Simulation summary

HSE06 predicts that Ba4CaTi5O15 [P4/mmm] has a calculated E_g^SOC of 3.19 eV.